DFT results

According to r2SCAN, Mg3CdSe2Te2 (space group No. 35) (remark: doubtful) has an orientationally averaged effective hole mass (harmonic average) of 0.436 m0.
At the PBE+D3 level, AgNa5K2Se4 (space group No. 8) shows an orientationally averaged effective hole mass (harmonic average) of 1.288 m0.
At the PBE level, a free-standing 2D crystal of HgSbSeS2 shows an orientationally averaged effective hole mass (harmonic average) of 0.492 m0.
According to PBE+U, Cu4OS (space group No. 215) has an orientationally averaged effective hole mass (harmonic average) of 0.508 m0.